Computed values

formula & symmetry & theory & heat of formation [eV per atom] \\
\hline
Y$_{5}$LaN$_{6}$ & C2/m, #12 & r²SCAN+rVV10 & -1.94 \\